DFT results

formula; space group; case; method; computed lowest direct band-gap energy E_dir [eV]
rhombohedral PbSiC2; R3m; at the lattice parameters of SnSiC2; DFT-PBE; 1.076
tetragonal SrAl2TiO6; P4/mmm; -; DFT (LDA); 0.831